r2SCAN+U gives Ba₄LaMn₃O₁₂ [No. 166] a number of 5p electrons per barium atom in filled states of 5.9, an occupied Ba 5p band center relative to the Fermi level of -10.80 eV, a number of 5d electrons per lanthanum atom in filled states of 1.3, an occupied La 5d band center relative to the Fermi level of -2.60 eV, a number of 4f electrons per lanthanum atom in filled states of 0.3 and an occupied La 4f band center relative to the Fermi level of -1.61 eV.